Si(111), with one H on each top Si atom, O atom (in H2O4Ru; bonded to H and Ru, and to Si of the surface; one of 2 alike) of reacted RuO4 (split into Ru (on Si), 2 × OH (with H from the slab, on Si) and 2 × O (on Si)), coverage 0.87 per nm² by r2SCAN ΔSCF on r2SCAN+rVV10 geometries (remark: not checked against measurements; other products may be lower) -> O 1s core-level shift (CLS) from the line of O bound to Ru in gas-phase RuO4 -1.80 eV, initial-state contribution to the O 1s core-level shift relative to O bonded to Ru in gas-phase RuO4 -1.15 eV, O 1s BE shift due to final-state effects, referenced to O bound to Ru in RuO4 vapor -0.65 eV
monoclinic InGaZnO4 (P2/m, #10), Sn_In–V_Zn complex, Ga and Zn ordered in rows, charge -1, on the In site with 6 O at 2.17 to 2.23 Å, atom: O with 1 Sn at 2.02 Å and 2 In at 2.12 to 2.13 Å, 2.0 Å from the defect by r2SCAN ΔSCF (remark: such values missed their lab check) -> O 1s binding energy shift with respect to the corresponding site in the pristine bulk -0.58 eV, O 1s core-level binding energy shift relative to the average over O sites in the perfect crystal -0.81 eV, initial-state contribution to the O 1s core-level shift relative to the same site in the perfect crystal -0.58 eV, screening contribution to the O 1s binding-energy shift with respect to the corresponding site in the pristine crystal 0.00 eV
SiO2-covered 4H-SiC(11-20), O atom (bonded to 2 Si at 1.62 to 1.64 Å with an angle of 132°; 4.3 Å from the defect's centre; 5.4 Å into the amorphous SiO2 from the interface) at an O vacancy (charge +2; 4.0 Å into the amorphous SiO2 from the interface) in a stack by r2SCAN ΔSCF on HSE06 geometries (remark: atoms' shifts narrowly missed their lab check; one small model of the interface; not converged with the cell's size) -> O 1s chemical shift relative to the same atom in the absence of the defect 1.10 eV
RuAl(110) (clean surface), O atom (bonded to O, and to Ru of the surface; one of 2 alike) of intact adsorbed O2, adsorbed at an areal density of 1.00/nm² by PBEsol ΔSCF on r2SCAN+rVV10 geometries (remark: not checked against measurements; at best metastable, as a reacted form is lower) -> oxygen 1s core-electron binding energy shift (ΔCEBE) from O bonded to 2 H in gaseous H2O, after addition of the work function of the surface without adsorbate -3.95 eV